compound	symmetry	case	theory	result
Ga<sub>8</sub>Ge	Fmmm	(001) face, terminated by 3 Ga, with 3 Ga beneath and, on the other side, Ga<sub>2</sub>Ge-terminated, with 3 Ga beneath	r2SCAN	average surface energy 0.51 J/m2; directionally averaged mean tensile surface stress f 1.1 N/m
VTa<sub>2</sub>C<sub>2</sub>	C2/m	(001) face, V-terminated, with TaC beneath	r2SCAN	work function Φ 3.28 eV